ordered Ta₀.₅Nb₀.₅S₂ (Pm, #6) by r2SCAN+rVV10 (remark: doubtful: it includes the strain energy of another functional's geometry) -> energy of mixing from TaS2 and NbS2 in the R3m structure -4.468 meV/atom